First-principles data

When the (301) face of B2CrO6 in No. 121 (NM calculation) is calculated with r2SCAN+rVV10, the surface energy γ is 0.15 J/m^2.
We ran r2SCAN on the (0001) face of B3CuHf2 in No. 164 and found that its surface energy γ is 1.36 J/m^2.
When the (010) face of BiLa3Ni in No. 62 is calculated with r2SCAN, the surface energy γ is 0.75 J/m^2.
Experiment gives B2O3 (phase not stated) a mean surface energy of 0.096 J/m² (solid). We ran r2SCAN on the (01-11) face of alpha-B2O3 in No. 152 and found that its surface energy γ is 0.38 J/m^2.
We ran r2SCAN+rVV10 on the (21-30) face of hexagonal BMg3N3 and found that its surface energy γ is 1.36 J/m^2.
When the (01-12) surface of Cs3BiO in P31 is calculated with r2SCAN+rVV10 (remark: may be polar), the surface energy γ is 0.30 J/m^2.
We ran r2SCAN on the (011) face of As2HfO12Sc2Si in No. 74 and found that its surface energy γ is 0.90 J/m^2.
When the (121) face of Ba12PdS28Zn12Zr in No. 87 is calculated with r2SCAN (remark: may be polar), the surface energy γ is 0.58 J/m^2.
We ran r2SCAN+rVV10 on the (10-11) surface of AcO in R-3m and found that its surface energy γ is 0.71 J/m^2.
We ran r2SCAN on the (10-12) face of AlB2-type B2Hf and found that its surface energy γ is 3.66 J/m^2.
When the (10-10) face of Be21GeTe28Zn6 in No. 146 is calculated with r2SCAN, the surface energy γ is 0.45 J/m^2.
When the (011) surface of LiSr2TaO5 in Imma is calculated with r2SCAN, the surface energy γ is 1.04 J/m^2.
When the (11-1) surface of (SF6)(F2) in P-1 is calculated with r2SCAN+rVV10, the surface energy γ is 0.09 J/m^2.
When the (01-12) face of ordered In1.5Al0.5O3 in No. 146 is calculated with r2SCAN, the surface energy γ is 1.43 J/m^2.
When the (001) face of CaCsH5Rb2 in No. 71 is calculated with r2SCAN+rVV10, the surface energy γ is 0.34 J/m^2.
We ran r2SCAN on the (310) face of NNb3Os in No. 204 and found that its surface energy γ is 2.28 J/m^2.
When the (0001) face of Cd4F12Mg4O3 in No. 160 is calculated with r2SCAN+rVV10 (remark: perhaps lowered by a distortion), the surface energy γ is 0.89 J/m^2.
We ran r2SCAN on the (2-1-13) face of Fe8Ga in No. 148 and found that its surface energy γ is 2.34 J/m^2.
We ran PBEsol on the (001) surface of Ti4CuAu3 in P4mm and found that its surface energy γ is 1.62 J/m^2.
When the (01-15) face of C8O15S in No. 146 is calculated with r2SCAN+rVV10, the surface energy γ is 0.12 J/m^2.
We ran r2SCAN on the (001) face of AlGaMo in No. 43 and found that its surface energy γ is 1.85 J/m^2.
When the (201) face of Ni4Si2Zr in No. 136 (NM calculation) is calculated with r2SCAN, the surface energy γ is 2.27 J/m^2.
We ran r2SCAN on the (0001) face of Hf2NZn2 in No. 164 and found that its surface energy γ is 1.38 J/m^2.
We ran r2SCAN on the (121) surface of Zr3Ge2O10 in I41/a and found that its surface energy γ is 1.47 J/m^2.